- triclinic C11H15ClN4O2 (P-1): r2SCAN+rVV10 electrons per atom (filled shells, N 2p) 3.0, band centre from the valence band top (filled shells, N 2p) -4.75 eV, electrons per atom (filled shells, Cl 3p) 5.0, band centre from the valence band top (filled shells, Cl 3p) -3.41 eV
- monoclinic CoCa3C4 (C2/m): r2SCAN meta-GGA electrons per atom (filled shells, Co 3d) 8.0, band centre from the Fermi level (filled shells, Co 3d) -1.77 eV, electrons per atom (filled shells, C 2p) 3.5, band centre from the Fermi level (filled shells, C 2p) -4.87 eV